{"formula": "(100)-oriented Fe2La2S5 surface", "sg": "Cmc2_1", "case": "Fe2La2S5-terminated, with Fe2La2S5 beneath, from the bulk band edges", "xc": "HSE06", "E_vac − E_CBM [eV]": 3.00}
{"formula": "(10-1)-oriented DyP5 surface", "sg": "P2_1/m", "case": "terminated by 2 P, with DyP2 beneath, from the bulk band edges", "xc": "r2SCAN", "remark": "4f levels left out", "E_vac − E_CBM [eV]": 5.32}
{"formula": "(010)-oriented Ba2S4V surface", "sg": "P2_1/m", "case": "terminated by a half layer of S, with Ba2VS2 and 2 S beneath, from the bulk band edges", "xc": "HSE06", "E_vac − E_CBM [eV]": 3.90}
{"formula": "BaNdSn2S6", "sg": "Pmc21", "case": "(010) surface, ending in S over S and Ba, from the bulk band edges", "xc": "r2SCAN", "remark": "4f levels left out", "E_vac − E_CBM [eV]": 4.99}
{"formula": "(100)-oriented olivine-type Ca2Se4Si surface", "case": "Ca-terminated, with 2 Se beneath, from the bulk band edges", "xc": "HSE06", "E_vac − E_CBM [eV]": 0.34}
{"formula": "ZnPdPt2O6", "sg": "Cmmm", "case": "(110) surface, ending in half a plane of ZnPt over 2 O, from the bulk band edges", "xc": "HSE06", "E_vac − E_CBM [eV]": 3.52}
{"formula": "(111)-oriented CdCu2S3SeSi surface", "sg": "Cm", "case": "S-terminated, with Si beneath, from the bulk band edges", "xc": "HSE06", "E_vac − E_CBM [eV]": 3.86}
{"formula": "(011)-oriented CLiNaO3 surface", "sg": "P1", "case": "Li-terminated, with Li and O beneath, from the bulk band edges", "xc": "HSE06", "E_vac − E_CBM [eV]": -0.37}
{"formula": "(001)-oriented paraelectric Bi2O9SrTa2 surface", "sg": "I4/mmm", "case": "SrO-terminated, with 2 O beneath, from the bulk band edges", "xc": "HSE06", "E_vac − E_CBM [eV]": 1.24, "experiment": "Bi2O9SrTa2 (Cmc21): electron affinity 3.4 eV (film, XPS)"}
{"formula": "(010)-oriented Ga2Se4Sn surface", "sg": "Cccm", "case": "terminated by a half layer of Sn, with Se beneath, from the bulk band edges", "xc": "HSE06", "E_vac − E_CBM [eV]": 3.36}
{"formula": "(011)-oriented HLa2LiO3 surface", "sg": "Immm", "case": "terminated by a half layer of LiH, with O beneath, from the bulk band edges", "xc": "r2SCAN", "E_vac − E_CBM [eV]": 2.49}
{"formula": "(201)-oriented P3Tc surface", "sg": "Pnma", "case": "P-terminated, with P, P and P beneath, from the bulk band edges", "xc": "r2SCAN", "E_vac − E_CBM [eV]": 4.77}
{"formula": "(011)-oriented BPS4 surface", "sg": "I222", "case": "S-terminated, with S and BP beneath, from the bulk band edges", "xc": "r²SCAN+rVV10", "E_vac − E_CBM [eV]": 3.86}
{"formula": "(01-2)-oriented C12H12Br2N2Zn surface", "sg": "P-1", "case": "Br-terminated, with H beneath, from the bulk band edges", "xc": "HSE06", "E_vac − E_CBM [eV]": 2.53}
{"formula": "SrZr4(AsO4)6", "sg": "R-3", "case": "(0001) surface, ending in Zr over 3 O and 3 O, from the bulk band edges", "xc": "HSE06", "E_vac − E_CBM [eV]": 2.40}
{"formula": "(01-1)-oriented ordered CuIn0.5Al0.5Se1.5S0.5 surface", "sg": "P1", "case": "Se-terminated, with In beneath, from the bulk band edges", "xc": "r2SCAN", "E_vac − E_CBM [eV]": 4.47}